Simulation summary

At the HSE06 level, zinc tellurite (ZnTeO₃) in Pbca, orthorhombic shows a calculated lowest direct bandgap of 4.91 eV.
At the r2SCAN level, the (210) surface of Al5Se8 in F-43m (remark: perhaps lowered by a distortion) shows a specific surface energy of 0.2 J m⁻².
At the r2SCAN level, TlPrTe₂ in R3̄m, rhombohedral (remark: 4f moments left out) shows a magnetization M of 0.0 μB per atom.
According to r2SCAN, Ti₂NbBi in P4/mmm, tetragonal has a mean atomic volume of 19 Å³ per atom.
According to r2SCAN, K₂NaTlO₃ in P2₁/c, monoclinic has a bulk elastic modulus of 39 GPa.
At the r2SCAN level, NbWMo in Fmm2, orthorhombic shows a calculated band gap of 0.0 eV.
At the Meep, on r2SCAN level, MnCu4Sn in F-43m shows a wire grid polarizer contrast ratio at 365 nm of 25.4 dB and a transmission of the wire grid at 365 nm of 67 %.
At the r2SCAN level, Mg₂CdS₃ in Cmc2₁, orthorhombic shows a static dielectric constant κ of 7.
According to r2SCAN+U, with independent particles, CuFe2V3O12 in P-1 (gap: own, wavelength: 248, period: 100, width: 30, height: 150) has a thin-film refractive index (n) at λ = 248 nm of 2.10 and a thin-film extinction coefficient (k) at λ = 248 nm of 1.11.
According to HSE06, Al4SbP3 in P-43m has a ΔEf of -0.6 eV atom⁻¹.
At the r2SCAN level, the (102) facet of ScAsTe in Pnma, orthorhombic (remark: may be polar) shows a specific surface energy of 0.6 J m⁻².
According to r2SCAN, Zr₄CN₃ in R3̄m, rhombohedral has a Fermi velocity (RMS average) of 8.68 10⁵ m/s, an a-axis plasma energy ħω_p of 7.17 eV, an unscreened plasma frequency along b of 7.17 eV and a plasma frequency ωp along c of 5.97 eV.